Calculated properties

With r²SCAN+rVV10, we obtain for tetragonal (P42/nmc) HfO2 with Si on 6.25% of the cation sites, with the dopants filling adjacent cation planes in turn, normal to the polar phase's b axis (stress-free, Hf30Si2O64 cell) a mean Bader net atomic charge on silicon of 3.31 e, a mean Bader net atomic charge on hafnium of 2.74 e and a mean Bader net atomic charge on oxygen of -1.39 e.